Simulation summary

[r2SCAN+U] Sr2CoSnO6 (space group P4/mmm): avg. Bader vol. (Sr) = 15.9 Å³, avg. Bader vol. (Co) = 7.0 Å³, avg. Bader vol. (Sn) = 9.1 Å³, avg. Bader vol. (O) = 12.7 Å³
[r²SCAN] zirconium palladium arsenide ZrPd7As2 (space group I4/mmm, No. 139): avg. Bader vol. (Zr) = 12.6 Å³, avg. Bader vol. (Pd) = 17.4 Å³, avg. Bader vol. (As) = 15.1 Å³
[r²SCAN] Nb-Ir compound Nb8Ir (space group Fmmm, No. 69): avg. Bader vol. (Nb) = 16.7 Å³, avg. Bader vol. (Ir) = 23.0 Å³
[r²SCAN] Sr-Ag-Al compound SrAg2Al (space group P6_3/mmc, No. 194): avg. Bader vol. (Sr) = 21.6 Å³, avg. Bader vol. (Ag) = 29.0 Å³, avg. Bader vol. (Al) = 18.9 Å³